According to ωB97M-V/SMD//B3LYP-D4, the aqueous Si(OH)2F-GeH3 + HF reaction (Si–Ge cleavage, SiGe cluster model) (3 further explicit waters, etchant at 1 mol/L, associative path) (remark: this method missed its lab check) has an electronic energy of the reactant complex relative to the separated reactants of -36.8 kJ/mol, an electronic energy of the first transition state relative to the separated reactants (Si-F forms and 2 H transfers) of -18.8 kJ/mol, an electronic energy of the first intermediate relative to the separated reactants (adduct) of -46.1 kJ/mol, an electronic energy of the second transition state relative to the separated reactants (Si-Ge breaks) of 15.9 kJ/mol, an electronic energy of the second intermediate relative to the separated reactants (with the bond broken and a new group on the center) of -4.2 kJ/mol and an electronic energy of the third transition state relative to the separated reactants (2 H transfers) of 1.3 kJ/mol. At the r2SCAN level, Vac(Sn)-F(O) in α-stannous oxide (charge -1) (remark: such values missed their lab check) shows an initial-state O 1s binding-energy shift from the perfect crystal (mean over 2 atoms 2.4 Å from the defect's centre) of -0.72 eV, an initial-state O 1s binding-energy shift from the perfect crystal (one atom 3.1 Å from the defect's centre) of -0.80 eV, an initial-state O 1s binding-energy shift from the perfect crystal (mean over 2 atoms 3.4 Å from the defect's centre) of -0.17 eV and an initial-state O 1s binding-energy shift from the perfect crystal (mean over 2 atoms 5.2 Å from the defect's centre) of -0.37 eV. According to r2SCAN, a Ga atom (bonded to 4 O; 3.86 Å from the defect) at interstitial H (charge +1; as a hydroxyl; nearest metals Zn at 2.3 Å, Ga at 2.6 Å, In at 2.6 Å, In at 2.7 Å and Ga at 2.9 Å) in a-In–Ga–Zn–O with cation ratio In:Ga:Zn = 2:3:1 (remark: such values missed their lab check; a learned potential made the glass) has a quadrupole coupling C_Q of ⁷¹Ga of 10.0 MHz and a field-gradient asymmetry η of 0.51. At the HSE06 on r²SCAN geometries level, β-Ga2O3 (space group C2/m) doped with 1.6×10²¹ cm⁻³ Mn (4.17% substitution on the Ga sublattice) (periodic array of neutral dopants, site beside 6 O, at the undoped r2SCAN lattice, site symmetry m, no spin-orbit coupling) (remark: not checked against measurements; another form is close in energy, and other methods may prefer it) shows a calculated mean energy of the lowest majority-spin Mn d level in the gap (above the valence band edge) of 1.24 eV, a calculated bottom of the lowest majority-spin Mn d level in the gap (above the valence band edge) of 1.15 eV, a calculated top of the lowest majority-spin Mn d level in the gap (above the valence band edge) of 1.32 eV, a filling of the lowest majority-spin Mn d level in the gap of 100 % and a share on Mn of the lowest majority-spin Mn d level in the gap of 46 %.